First-principles data

HSE06 hybrid DFT run on O₆Pt₂Sn (C2/m, no. 12) finished: ΔEf = -0.84 eV/atom
r2SCAN meta-GGA run on Mg₂OS (Pmmn, no. 59) finished: ΔEf = -2.26 eV/atom